Formula & Space group & Functional & DOS within ~0.2 eV of E$_F$ [states/eV per atom] \\
\hline
Ge$_2$Ru$_2$Y & I4/mmm & WC & 0.578 \\